First-principles data

Calculations on fluorine substituting for oxygen in Mg2GeO4 in Fd-3m, #227 (in the growth that favours it most) with r²SCAN with HSE06 band edges yield a defect formation energy with E_F halfway between the VBM and CBM of 0.53 eV. With r2SCAN, we obtain for the (001) surface of Sr2GaTaO6 in I4/m (ending in Sr2O2 over GaTaO4, from the bulk band edges) an EA of -0.33 eV. With HSE06, we obtain for Si vacancy in zinc-blende SiGe in F-43m (an ordered alloy) (remark: another spin is within 0.1 eV) a defect magnetic moment μ in the q = 0 state of 0 μ_B and a defect magnetic moment μ in the q = -2 state of 2 μ_B. Calculations on Ba2IrGa in R3m, #160 with r²SCAN+rVV10 yield an exfoliation energy of 33.0 meV Å⁻², an exfoliation energy per atom of 137 meV per atom, a Fermi-level DOS of the isolated layer of 0.85 per eV per atom, a monolayer work function of 2.49 eV and a monolayer thickness between outermost atomic centers of 4.13 Å. With r2SCAN, we obtain for the Bi2(SO4)3 (20-1) surface in C2/c, #15 (O-terminated, with O and 2 O beneath, from the bulk band edges) an EA of 3.47 eV. Calculations on the Na4AuTl (001) surface in Fmmm, #69 (terminated by a half layer of Na, with Tl beneath) with r2SCAN yield a tensile surface stress τ averaged over in-plane directions of 0.5 N/m. With r²SCAN with HSE06 band edges, we obtain for aluminum substituting for zinc in Zn4P6ON12 in I-43m, #217 an emission FWHM at 300 K for hole capture in charge state 0 of 0.54 eV. With r²SCAN with HSE06 band edges, we obtain for lanthanum substituting for barium in BaCuSF in P4/nmm, #129 (in the growth that favours it most) (remark: further charges may be stable) a defect formation energy with E_F halfway between the VBM and CBM of 1.00 eV. Calculations on the PrHo3S6 (30-1) surface in P21/m, #11 (S-terminated, with 2 S beneath, from the bulk band edges) with HSE06 (remark: 4f levels left out) yield an EA of 4.90 eV. Calculations on O on N's site in Al5C3N in P63mc (in the growth that favours it most) with r²SCAN with HSE06 band edges yield a charge-state +1 formation energy (E_F at the VB maximum) of -0.45 eV, a charge-state 0 formation energy (E_F at the VB maximum) of 1.15 eV and a charge-state -1 formation energy (E_F at the VB maximum) of 3.33 eV. Calculations on the (001) surface of Ag2HgGeTe2Se2 in C2 (ending in half a plane of Hg over Te, from the bulk band edges) with r²SCAN+rVV10 yield an EA of 4.80 eV. With r2SCAN, we obtain for the Ca2Pt7AlP3 (101) surface in I-4m2, #119 (terminated by a half layer of Ca, with Pt, Al, Pt, Ca and P beneath) a workfunction of 3.47 eV.